First-principles data

BiPtSbO6 [P-31c, No. 163] by r2SCAN+rVV10 => magnetic moment 0.0 μB/atom
Ca3BN3 [P4/mmm, No. 123] by r2SCAN+rVV10 => magnetic moment 0.0 μB/atom
Sr2Au3As [Imm2, No. 44] by r2SCAN+rVV10 => magnetic moment 0.0 μB/atom
Sn3W(PO4)6 [R3, No. 146] by r2SCAN+rVV10 => magnetic moment 0.0 μB/atom
Pb2IClF2 [P4mm] by r2SCAN+rVV10 => magnetic moment 0.0 μB/atom
Ca3MoO6 [P21/c] by r2SCAN+rVV10 => magnetic moment 0.0 μB/atom
Li4Co3Sb5O16 [Cm] by r2SCAN+U+rVV10 => magnetic moment 0.0 μB/atom
Y4Au3Ge [Pmm2, No. 25] by r2SCAN => magnetic moment 0.0 μB/atom
Pd2Au3In3 [Pbam, No. 55] by r2SCAN+rVV10 => magnetic moment 0.0 μB/atom
Li7TaO6 [R3, No. 146] by r2SCANh => magnetic moment 0.0 μB/atom
Ba2CuOsO6 [I4/mmm, No. 139] by r2SCAN => magnetic moment 0.3 μB/atom
V5Cr [Cmmm, No. 65] by r2SCAN => magnetic moment 0.2 μB/atom